thermal ALD of TiN on N/Ti-terminated TiN(100) using TiCl<sub>4</sub>, H<sub>2</sub> and NH<sub>3</sub> in sequence, doses: 10 Pa for 2 s then 100 Pa for 10 s then 100 Pa for 10 s, with 5 s purges by a mean-field microkinetic model on r2SCAN+rVV10//rev-vdW-DF2 (worse than guessing on published processes) (remark: this model missed its lab check; the model lacks some of a nitride's states, so a lack of growth may be false; no growth of TiN; that may be false, as this functional puts deposition too far uphill) → net N growth per cycle (400 °C) 0.00 atoms/nm², net Ti growth per cycle (400 °C) 0.00 atoms/nm²